Computed values

| Formula | Symmetry | System | Functional | Result |
|---|---|---|---|---|
| Pb2TeS | P4/mmm | - | PBEsol | D_calc 7.958 g/cc; average nearest-neighbor distance ⟨d_NN⟩ 3.105 Å; average nearest-neighbor distance around S (CN = 6) 3.105 Å; average nearest-neighbor distance around Te (CN = 6) 3.105 Å |
| Hf2Zr3NbN6 | P2/m, No. 10 | neutral vacant nitrogen site (next to 2 Hf, 2 Nb and 2 Zr), 24-site supercell | PBE | DOS near E_F (about ±0.4 eV) 0.322 states/eV per atom |